Comparing methods with experiment: density

### CrCl2 (Pnnm)
| source | value | notes |
|---|---|---|
| experiment | 2.878 g/cm³ | orthorhombic |
| r2SCAN+rVV10 | 3.07 g/cm³ | calculated |
| r2SCAN | 2.93 g/cm³ | calculated |
| PBE | 2.66 g/cm³ | calculated |

### cubic FeSe2
| source | value | notes |
|---|---|---|
| experiment | 7.34 g/cm³ | dzharkenite, pyrite type, from X-ray cell |
| LDA | 7.91 g/cm³ | calculated |
| r2SCAN | 7.39 g/cm³ | calculated |
| PBEsol | 7.7 g/cm³ | calculated |

### Ir2Si (Pnma)
| source | value | notes |
|---|---|---|
| experiment | 17.066 g/cm³ | X-ray |
| LDA | 17.38 g/cm³ | calculated |
| r2SCAN | 16.98 g/cm³ | calculated |
| PBEsol | 17.12 g/cm³ | calculated |

### UGeTe (I4/mmm)
| source | value | notes |
|---|---|---|
| experiment | 9.81 g/cm³ | tetragonal, X-ray density |
| PBEsol | 10.42 g/cm³ | calculated |
| r2SCAN+rVV10 | 9.66 g/cm³ | calculated |
| r2SCAN | 9.48 g/cm³ | calculated |

### chalcopyrite AgInS2
| source | value | notes |
|---|---|---|
| experiment | 5 g/cm³ | chalcopyrite, X-ray |
| experiment | 4.92 g/cm³ | laforetite, given as specific gravity |
| experiment | 4.97 g/cm³ | chalcopyrite |
| PBE0 | 4.81 g/cm³ | calculated |
| PBE | 4.72 g/cm³ | calculated |
| HSE06 | 4.8 g/cm³ | calculated |

### Bi2GeTe4 (R-3m)
| source | value | notes |
|---|---|---|
| experiment | 7.512 g/cm³ | trigonal, X-ray density |
| experiment | 7.54 g/cm³ | hexagonal, experimental density |
| vdW-DF3-opt2 | 7.35 g/cm³ | calculated |
| rVV10 | 7 g/cm³ | calculated |
| PBEsol | 7.58 g/cm³ | calculated |

### Ti3SnC2 MAX phase
| source | value | notes |
|---|---|---|
| experiment | 5.95 g/cm³ | theoretical density from lattice parameters |
| r2SCAN+rVV10 | 6.01 g/cm³ | calculated |
| r2SCAN | 5.97 g/cm³ | calculated |
| PBEsol | 6.107 g/cm³ | calculated |

### Sr3Ga2As4 (C2/c)
| source | value | notes |
|---|---|---|
| experiment | 4.847 g/cm³ | single crystal, 200 K, calculated from X-ray cell |
| HSE06 | 4.771 g/cm³ | calculated |
| LDA | 5.1 g/cm³ | calculated |
| r2SCAN | 4.78 g/cm³ | calculated |